Computed values

Compound	System	Theory	Remark	Aluminum-27 nuclear quadrupole coupling eQV_zz/h [MHz]	Voronoi atomic spin population ρ [electrons]
alpha-aluminium oxide	substitutional phosphorus on the aluminum site (P_Al), charge -3, spin 1/2, about C1 symmetry, nucleus: Al with 6 O at 1.83 to 1.98 Å, 4.49 Å from the atom with the most spin	DD-PBE0 on HSE06 geometries	this charge is never the stable one	-2.83	0.005